Simulation summary

r²SCAN+rVV10 predicts that Pnma CsPbBr3(010) covered by Pm-3m KMnF3(100) has a work of separation of 0.664 J/m², a shortest distance across of 2.69 Å and an interface dipole of -0.921 eV.
r²SCAN+rVV10 predicts that P21/c As2S3(010) on P42/mnm MnF2(100) has a work of separation of 0.276 J/m², a shortest distance across of 2.80 Å and an interface dipole of -0.504 eV.
r²SCAN+rVV10 predicts that Fm-3m NaBr(100) on Imma SiB3(010) has a work of separation of 0.430 J/m², a shortest distance across of 2.46 Å and an interface dipole of -0.853 eV.
r²SCAN+rVV10 gives I4/mmm Mn2Au(001) covered by P63/mmc TaS2(0001) a work of separation of 2.08 J/m², a shortest distance across of 2.26 Å and a contact potential of 2.12 eV.